Q: What does LAK on r2SCAN geometries give for an O atom (bonded to 1 Ga and 3 Zn; 3.10 Å from the defect) at an O vacancy holding two H (charge +2; as one H on metal and a hydroxyl; the missing O was bonded to 2 Ga and 1 Zn; nearest metals Ga at 1.8 Å, Ga at 1.9 Å, Zn at 3.2 Å, Ga at 3.4 Å and Ga at 3.5 Å) in amorphous Ga-Zn-O with Ga:Zn = 2:1 (remark: such values missed their lab check; a learned potential made the glass)?
A: The ¹⁷O quadrupole coupling C_Q (eQV_zz/h) is 3.31 MHz.

Q: What does rev-vdW-DF2 give for D0₂₃-ZrAl3(110) (Al-terminated) with an adlayer of C atoms (1.47 nm² cell)?
A: The work function Φ at 0.7 nm⁻² is 4.21 eV and the average net Bader charge on each adsorbate at 0.7 nm^-2 is -3.15 e.

Task: estimate the DFT-HSE06 result for near-interface Ga vacancy in a pseudomorphic Al0.5Ga0.5N/GaN(0001) heterostructure (6.2 Å into the GaN from interface 1, the Ga face, (0001), of GaN against Al0.5Ga0.5N, at a site bonded to 4 N, Fermi level at the VBM of GaN, against α-Ga) (remark: one site in one model; a hybrid's energy for a metal is a doubtful reference; not checked against measurements).
Answer: formation energy (q = 0) 7.85 eV, formation energy (q = -1) 9.24 eV, formation energy (q = -2) 11.06 eV and formation energy (q = -3) 13.29 eV

Q: What does PBEsol on HSE06 geometries give for the H-Sn pair (H_i–Sn_Ge) in zinc blende SiGe (an ordered alloy, charge 0, spin 1/2, about C3v symmetry, nucleus: Si with 3 Ge at 2.39 to 2.40 Å and 1 Sn at 2.55 Å, 2.55 Å from the atom with the most spin, mean of 3 alike) (remark: this charge is never the stable one; sensitive to the k-mesh)?
A: The N↑ − N↓ in the atom's Voronoi cell is 0.022 electrons.

Q: What does DFT-PBEsol give for the band of the O-H stretch of weakly hydrogen-bonded OH bonded to Si (the higher in wavenumber of 2 such; 2 modes per cell) at the reacting site before the step Sn-O-H* + HfCl4 → Sn-O-HfCl3* + HCl (earlier: SnCl4 binds at O-H and loses Cl as HCl, then H2O replaces the grafted group's Cl with OH, releasing HCl (three times)) on low-cristobalite SiO2(101) (single-silanol coverage: 4.9 nm⁻²) (1.6 nm² cell) (remark: not checked against measurements; rough, from few k-points)?
A: The I_IR per cell (in-plane, x + y) is 660 km/mol.

Q: What does binary-encounter-Bethe (BEB) theory on Hartree-Fock orbitals with an ωB97M-V threshold give for gaseous LaCp2H (name: bis(cyclopentadienyl)hydridolanthanum) (remark: not checked against measurements)?
A: The rate coefficient for ionization by electron impact (Maxwell–Boltzmann distribution, k_BT_e = 2 eV) is 1.7e-15 m³/s, the rate coefficient for ionization by electron impact (Maxwell–Boltzmann distribution, k_BT_e = 3 eV) is 1e-14 m³/s, the rate coefficient for ionization by electron impact (Maxwell–Boltzmann distribution, k_BT_e = 5 eV) is 5.1e-14 m³/s and the rate coefficient for ionization by electron impact (Maxwell–Boltzmann distribution, k_BT_e = 10 eV) is 2.2e-13 m³/s.

Q: What does r2SCAN+rVV10 give for the band of the antisymmetric deformation of SiH3 bonded to Si (mixed with the antisymmetric deformation of SiH3 bonded to Ge; 2 modes per cell) at the reacting site after the step Si2H6(g) → SiH3* + SiH3* (at the two atoms of one dimer (bare Si and bare Ge)) on Si (001) (2×1 phase, H-capped elsewhere) (2.4 nm² cell) (remark: not checked against measurements; the product may have lower forms)?
A: The absolute IR intensity A per cell (E-field perpendicular to the surface) is 3.4 km/mol.

Q: What does ωB97M-V/SMD//B3LYP-D4 give for Zr–O bond scission in Zr(OH)3-OZr(OH)3, a molecular model of ZrO2, via acidic hydrolysis with H3O⁺ in water (no further explicit waters, etchant at 1 mol/L, hydrolysis) (remark: this method missed its lab check; includes the metal's uptake of water; the metal may hold too few waters; with so few waters the separated reactants lie too high, so the etchant seems too reactive; forms with a further bridge, which can be much lower, were left out)?
A: The G_rel of the reactant complex (RC) at 25 °C, with the infinitely separated reactants set to zero is -90.1 kJ/mol, the relative Gibbs free energy of the Zr–O cleavage TS at 25 °C (separated reactants = 0) is -29.0 kJ/mol and the Gibbs energy ΔG of the post-reactive complex relative to the reactants at infinite separation (25 °C) is -30.1 kJ/mol.

Task: estimate the r2SCAN+rVV10//rev-vdW-DF2 result for the reaction Me-amd* → CH3CNCH3* + CH3N* on Al-terminated NiAl(100) (Me-amd: N,N'-dimethylacetamidinate) (remark: not checked against measurements).
Answer: reaction energy for separately adsorbed reactants and products -0.20 eV

Q: What does DFT-r2SCAN give for Al on Zr's site near the interface of amorphous ZrO2 on amorphous Al2O3 (0.7 Å into the amorphous ZrO2 from interface 1, at a site bonded to 7 O) (remark: one site in one model; a metastable level in HSE06; includes a wider rearrangement of the stack; involves a charge at which the stack's own anions bond to each other; not converged with the cell's size; the same calculation in HSE06 missed its lab check)?
A: The (+1/0) charge transition level above the VBM of amorphous ZrO2 is 1.00 eV.

Q: What does DD-PBE0 on HSE06 geometries give for the C-Al pair (C_Si–Al_Si) in 4H-SiC in P6_3mc, #186 (4H polytype, charge 0, spin 1/2, on the quasi-cubic site of Si and the quasi-cubic site of Si, about C1 symmetry, nucleus: Si with 4 C at 1.87 to 1.94 Å, 1.94 Å from the atom with the most spin) (remark: the isotropic part lacks core polarization)?
A: The ²⁹Si isotropic hyperfine coupling constant is 24.9 MHz and the silicon-29 dipolar hyperfine coupling constant (A∥ − A_iso)/2 is -2.20 MHz.

Task: estimate the HSE06 on r2SCAN geometries result for a Zn atom (bonded to 4 O at 1.89 to 2.08 Å) in amorphous In-Zn-O with In:Zn = 1:2 (defect-free, quenched sample 7) (remark: such values missed their lab check; a learned potential made the glass).
Answer: nuclear quadrupole coupling constant C_Q of ⁶⁷Zn -27.4 MHz